Calculations on NaCl-type InSe with GGA-PBE yield a ΔE<sub>f</sub> of -0.5 eV atom⁻¹. In the lab, InSe (phase not stated) shows a formation enthalpy of -120 kJ/mol, or -0.622 eV/atom.

Calculations on RhCoCuNi (space group Cm) with GGA-PBE yield a ΔE<sub>f</sub> of 0.1 eV atom⁻¹.

With DFT-LDA, we obtain for Sr<sub>2</sub>ZrSnO<sub>6</sub> (space group I4/m) (remark: doubtful: it includes the strain energy of another functional's geometry) a ΔE<sub>f</sub> of -3.2 eV atom⁻¹.

Calculations on NaCl-type AgCl (started as rocksalt) with GGA-PBEsol yield a ΔE<sub>f</sub> of -0.4 eV atom⁻¹. Measurements on it find a formation enthalpy of -30.6 kcal/mol, or -0.663 eV/atom.

Calculations on rhombohedral GaLaO<sub>3</sub> (space group R-3c) with GGA-PBE yield a ΔE<sub>f</sub> of -2.6 eV atom⁻¹.

With DFT-LDA, we obtain for Cd<sub>5</sub>Zn<sub>2</sub>S<sub>7</sub> (space group R3m) a ΔE<sub>f</sub> of -0.7 eV atom⁻¹.

Calculations on CoVSi<sub>2</sub> (space group P4/mmm) with GGA-PBE yield a ΔE<sub>f</sub> of -0.3 eV atom⁻¹.

Calculations on a two-dimensional (2D) nanosheet of LiAlCl<sub>4</sub> with PBE+D3(BJ)+SOC (remark: doubtful: it includes the strain energy of another functional's geometry) yield a ΔE<sub>f</sub> of -1.7 eV atom⁻¹.

With PET-OMat-S (machine-learned potential), we obtain for Ag<sub>2</sub>MgZnH<sub>6</sub> (space group Fm-3m) a ΔE<sub>f</sub> of 0.4 eV atom⁻¹.

Calculations on ordered Mg<sub>0.5</sub>Zn<sub>0.5</sub>Se (space group Pmn2<sub>1</sub>) with DFT-LDA (remark: doubtful: it includes the strain energy of another functional's geometry) yield a ΔE<sub>f</sub> of -0.9 eV atom⁻¹.

Calculations on NbSiC2 (space group Pm) with r²SCAN yield a ΔE<sub>f</sub> of 0.0 eV atom⁻¹.

With SevenNet-l3i5 (machine-learned potential), we obtain for SnTiO4 (space group Pmn21) a ΔE<sub>f</sub> of -2.3 eV atom⁻¹.

Calculations on Au2V3S6Te (space group P-62m) with GGA-PBEsol yield a ΔE<sub>f</sub> of -0.8 eV atom⁻¹.

With SevenNet-l3i5+D3(BJ) (machine-learned potential), we obtain for ordered PbBr<sub>0.5</sub>I<sub>1.5</sub> (space group P3m1) a ΔE<sub>f</sub> of -1.0 eV atom⁻¹.

Calculations on InSbO<sub>4</sub> (space group P3<sub>1</sub>21) with MACE-MPA-0 (machine-learned potential) yield a ΔE<sub>f</sub> of -1.4 eV atom⁻¹.

With r²SCAN, we obtain for KNbSe<sub>3</sub> (space group R3m) a ΔE<sub>f</sub> of -1.0 eV atom⁻¹.